crystal	space group	system	method	formation energy per atom [eV atom⁻¹]
TiSn₃Sb₅	No. 218	-	r²SCAN+rVV10	-0.14
LaGaMoO₆	No. 33	-	r2SCAN	-2.62
CoMnAlO₄	No. 74	-	r²SCAN+U	-2.31
TiW4Mn5	Cmmm	-	r2SCAN	0.05
Sc₂AlN₃	No. 62	-	r2SCAN	-1.60
Na4MgWO6	C2/m	-	r²SCAN+rVV10	-2.28
Mg₂MoO₄	No. 227	-	r2SCAN	-2.44
La2Sn2O5	P2/c	-	r²SCAN+rVV10	-2.68
NaMgPS₄	No. 82	-	r²SCAN+rVV10	-0.94
Li2Mn2GaTe5	P1	-	r2SCAN	-0.65
FeTiB2O6	P-1	-	r²SCAN+U	-2.59
CuTa₂Se₅	No. 11	spin-restricted	r²SCAN+rVV10	-0.75
Cu3HgMnAsO6	C2	-	r²SCAN+U	-1.03
PtIn₂Te₅	No. 164	-	r²SCAN+rVV10	-0.38
CuMgNi₂O₄	No. 140	-	HSE06	-1.60
Li₃Mn₂Ga₂Te₇	No. 5	-	r2SCAN	-0.68